Calculated properties

Task: estimate the PBEsol ΔSCF on r²SCAN+rVV10 geometries result for a Ge atom (in F2Ge; bonded to 2 F, and to 2 O of the surface) of the adsorbed product of the step O-H* + O-GeF3* → (O)2GeF2* + HF (earlier: GeF4 binds at O-H and loses F as HF) on OH-terminated amorphous SiO2 (4.1 OH nm⁻²) (coverage = 0.69/nm2) (remark: its lab check passed, but had no case like this; one small patch, and a learned potential made the glass; the surface is metastable, as it has a lower form; a 3p hole stands in for the 3d one; the product may have lower forms).
Answer: Ge 3d5/2 core ionization energy (relative to the vacuum level of the surface with no adsorbate, calibrated using one experimental peak) 39.25 eV

Task: estimate the r²SCAN ΔSCF on r²SCAN+rVV10 geometries result for a surface Ge atom (bonded to 2 Ge, and to O of the adsorbate; 0.1 Å above the adsorbate-free surface's top heavy atom) beside reacted H2O2 (split into OH (on Ge and Si) and OH (on Si)) on clean p(2×2)-reconstructed Si0.5Ge0.5(100) surface with asymmetric dimers (coverage = 0.82/nm2) (remark: one random arrangement of the alloy; a 3p hole stands in for the 3d one; other products may be lower).
Answer: Ge 3d5/2 core ionization energy (relative to the vacuum level of the surface with no adsorbate, calibrated using one experimental peak) 34.53 eV, ΔBE(Ge 3d5/2) vs. the substrate peak 0.62 eV, initial-state part of BE(Ge 3d5/2) − BE(substrate Ge 3d5/2) 0.38 eV and final-state contribution to the Ge 3d5/2 core-level shift relative to the substrate peak 0.24 eV

Q: What does PBEsol ΔSCF on r²SCAN+rVV10 geometries give for a surface Ge atom (bonded to 3 Ge, and to C of the adsorbate; 0.7 Å below the adsorbate-free surface's top heavy atom) beside intact adsorbed CO on bare Ge(100) p(2×2) surface with tilted dimers (coverage = 0.78/nm2) (remark: a 3p hole stands in for the 3d one)?
A: The Ge 3d5/2 core ionization energy (relative to the vacuum level of the surface with no adsorbate, calibrated using one experimental peak) is 34.29 eV and the ΔBE(Ge 3d5/2) vs. the substrate peak is 0.47 eV.